First-principles data

the reaction SiF2* → SiF* + F* on Si-terminated C49-TiSi2(021) (axes a < c < b) by rev-vdW-DF2 => r(F···Si) of the scissile bond in the transition structure 1.85 Å, ν‡ (magnitude of the imaginary frequency, fixed slab) 132 cm^-1, net Bader charge of the adsorbate at the transition state -0.61 e, ZPE correction to E$_a$,fwd -0.04 eV
SiCl$_2$F$_2$_ads → SiCl$_2$F_ads + F_ads on silicon-terminated Mo$_3$Si(110) by rev-vdW-DF2 (remark: DFT didn't follow the whole path) => r(F···Si) of the scissile bond in the transition structure 1.63 Å, ν‡ (magnitude of the imaginary frequency, fixed slab) 87 cm^-1, net Bader charge of the adsorbate at the transition state -0.28 e, ZPE correction to E$_a$,fwd -0.02 eV
surface reaction SiHF_ads → SiH_ads + F_ads on single-crystal Rh(111) by rev-vdW-DF2 => r(F···Si) of the scissile bond in the transition structure 2.64 Å, ν‡ (magnitude of the imaginary frequency, fixed slab) 102 cm^-1, net Bader charge of the adsorbate at the transition state 0.36 e, ZPE correction to E$_a$,fwd -0.04 eV
surface reaction SiF(ads) → F(ads) + Si(ads) on Mo(321) by rev-vdW-DF2 => r(F···Si) of the scissile bond in the transition structure 2.03 Å, ν‡ (magnitude of the imaginary frequency, fixed slab) 176 cm^-1, net Bader charge of the adsorbate at the transition state -0.74 e, ZPE correction to E$_a$,fwd -0.03 eV
reaction SiF* + H* → HF* + Si* on Si-terminated NiSi$_2$(111) by rev-vdW-DF2 => r(F···Si) of the scissile bond in the transition structure 2.01 Å, TS F···H distance (bond formation) 1.16 Å, ν‡ (magnitude of the imaginary frequency, fixed slab) 934 cm^-1, net Bader charge of the adsorbate at the transition state 0.16 e, ZPE correction to E$_a$,fwd -0.11 eV